## AlCl3 on the unhydroxylated, clean rutile TiO2(110) slab, associative (non-dissociative) adsorption at 0.87 nm⁻²
RPA+rSE@PBEsol//r2SCAN+rVV10 results
remark: not checked against measurements; depends on the slab's thickness; counts from the monomer, though the vapour can be largely dimers
adsorption energy (negative if bound): -3.08 eV

## WF3(NH2) → WF3 + NH2 (gas phase)
ωB97M-V//ωB97X-D3(BJ) results
remark: not checked against measurements; a ground state's spin is unsure
BDE at 0 K: 3.81 eV

## RuAl(110) surface carrying 8.0 adsorbed fluorine atoms per nm², with no adsorbates beforehand, 1.00 nm² surface cell
RPBE//r2SCAN+rVV10 results
remark: a rebuilt layer, which a real surface needn't reach; r2SCAN+rVV10 missed its lab check on level shifts; r2SCAN+rVV10's magnetism here may be an artefact
work function (WF): 4.26 eV
work-function difference, modified minus unmodified surface: -0.33 eV

## otherwise H-passivated Si(001)-(2×1) surface, band of the bend of GeH bonded to Ge and two Si (2 modes per cell) at the reacting site after the step GeH4(g) → GeH3* + H* (at the two atoms of one dimer (bare Ge and bare Ge)), cell area 2.4 nm²
DFT-PBEsol results
remark: the product may have lower forms
intensity-weighted band center in the harmonic approximation: 540 cm⁻¹

## perovskite-structured BaSnO3, (001) film at 0% biaxial strain, space group Pm-3m
r2SCAN+rVV10 results
remark: not checked against measurements
O character of the VBM: 0.99
Sn contribution to the conduction band minimum: 0.70
O contribution to the conduction band minimum: 0.29

## dissociation of SiI2OC(CH3)(CHC(CH3)(O))* into acac* and SiI2* on Si-terminated IrSi(011) (b < a < c setting), acac: acetylacetonate
RPBE//rev-vdW-DF2 results
activation energy from the adsorbed reactant: 0.81 eV

## the aqueous cleavage of the Si-N bond of Si(OH)3-N(SiH3)2 (a cluster model of silicon nitride) by water (helped by H2PO4⁻), 3 further explicit waters, etchant at 1 mol/L, associative path
LC-ωPBE-D3(BJ)/SMD//B3LYP-D4 results
remark: this method missed its lab check
free energy of the pre-reaction complex with respect to the isolated reactants at 25 °C: 7.5 kJ/mol
G(TS1) − G(separated reactants) for Si–O formation at 25 °C: 81.2 kJ/mol
free energy ΔG of the reaction intermediate referenced to infinitely separated reactants (adduct, 25 °C): 66.7 kJ/mol
G_rel of the product complex (25 °C, reference: infinitely separated reactants): -21.5 kJ/mol

## borazine adsorbed on bare Cu(111), associative (non-dissociative) adsorption at 1.14 nm⁻²
r2SCAN+rVV10 results
shortest N-Cu bond length between adsorbate and surface: 2.19 Å
largest change in B–N bond distance upon adsorption: 0.026 Å